First-principles data

crystal	symmetry	theory	remark	magnetization M [Bohr magnetons per atom]
NbZrBa2O6	R-3, rhombohedral	r2SCAN	-	0.00
HfSm2N3	Fddd, orthorhombic	r2SCAN	4f moments left out	0.00
CuScTi2N4	P-3m1	r2SCAN	-	0.00
InGaO3	Pnma	r2SCAN	-	0.00
BaCN2	C2/m	r2SCAN+rVV10	-	0.00
TbHSe	P-6m2	r2SCAN	4f moments left out	0.00
Cu2V2O7	C2	r2SCAN+U+rVV10	the magnetic order is undecided	0.00
Ti3GaGe2Sb2Te	P-4m2	r2SCAN	-	0.00
ordered Mg0.5Zn0.5As	Pca21, orthorhombic	r2SCAN	-	0.00
Ag6Ga7O14	R-3	r2SCAN	-	0.03
Mo3Li2Se4	R-3, rhombohedral	r2SCAN	-	0.00
Al2Ru2Ca2B	I4/mmm, tetragonal	PBEsol	-	0.00